DFT results

1. amorphous Al30.6La11.3O48.2N9.9: r²SCAN+rVV10 (remark: a learned potential made the glass) harmonic heat capacity (100 K) 0.193 J/(g K), harmonic heat capacity (150 K) 0.301 J/(g K), harmonic heat capacity (200 K) 0.393 J/(g K), harmonic heat capacity (250 K) 0.466 J/(g K), harmonic heat capacity (300 K) 0.523 J/(g K), harmonic heat capacity (400 K) 0.600 J/(g K)
2. amorphous Al31.2Y8.8O60: r²SCAN+rVV10 (remark: a learned potential made the glass) density 3.61 g/cm³